DFT results

| compound | symmetry | system | theory | remark | result |
|---|---|---|---|---|---|
| C8H8I4 | P21/c | +3% uniaxial strain along [010] | rVV10 | - | hole mass (harmonic mean over directions) 1.380 m_e; energy relative to the unstrained cell 0.554 meV/atom; uniaxial stress, positive in tension 0.385 GPa |
| C6H4BrNO3 | P21/c | at 1 GPa | r²SCAN+rVV10 | - | hole mass (harmonic mean over directions) 1.210 m_e |
| LiRhSe2 | R-3m, rhombohedral | - | LDA | - | hole mass (harmonic mean over directions) 1.645 m_e |
| Si3H10Cl2N2O4 | P-1 | - | r²SCAN+D3(BJ) | doubtful | hole mass (harmonic mean over directions) 4.164 m_e |